Calculated properties

When YAl2 in Fd-3m is calculated with GGA-PBEsol, the cell volume per atom is 19.8 A^3/atom. We ran GGA-PBEsol on triclinic SrSbVO₅ in P1̄ and found that its cell volume per atom is 15.4 A^3/atom. We ran HSE on monoclinic Ag₂HfS₂Se in C2/m (uniaxially strained by +2% along [010]) and found that its cell volume per atom is 23.3 A^3/atom. We ran GGA-PBEsol on NaPb2GaO4 in I-42m and found that its cell volume per atom is 17.3 A^3/atom.